DFT results

Compound; Case; Method; Remark; Result
gaseous Pt(CH3O)3F3; -; ωB97M-V//ωB97X-D3(BJ); -; 2S+1 (ground state) 3
gaseous RuBrCl3; -; ωB97M-V//ωB97X-D3(BJ); a ground state's spin is unsure; 2S+1 (ground state) 1
gaseous CoCp(CO)(py)⁺; cation of: carbonyl(cyclopentadienyl)(pyridine)cobalt; ωB97M-V//ωB97X-D3(BJ); -; lowest-energy spin multiplicity 2
gaseous Ru(SiCl3)F4; -; ωB97M-V//ωB97X-D3(BJ); a species has a lower, rearranged form; 2S+1 (ground state) 4
gaseous Ir(CH3N(CH3)NH)Cl2; -; ωB97M-V//ωB97X-D3(BJ); -; 2S+1 (ground state) 1
gaseous Pt(CH3O)F5; -; ωB97M-V//ωB97X-D3(BJ); a species has a lower, rearranged form; 2S+1 (ground state) 3
gaseous CoCp(PMe3)⁻; anion of: (cyclopentadienyl)(trimethylphosphine)cobalt; ωB97M-V//ωB97X-D3(BJ); "more diffuse functions might bind the anion more; the ion is at best metastable"; lowest-energy spin multiplicity 2